Computed values

crystal & symmetry & system & theory & result \\
\hline
PbSiGe2 & P3m1 & - & PBEsol & density 6.071 g/cm³; mean distance to the nearest neighbour 2.491 Å; lattice constant a 4.168 Å; lattice constant c 6.918 Å; mean distance from Pb to its 4 nearest neighbours 2.640 Å \\
NiIr & P4/mmm & m/n superlattice, m = 1, n = 1 & PBE & density 16.34 g/cm³; mean distance to the nearest neighbour 2.602 Å; lattice constant a 2.666 Å; lattice constant c 3.588 Å; mean distance from Ir to its 12 nearest neighbours 2.624 Å; mean distance from Ni to its 12 nearest neighbours 2.624 Å \\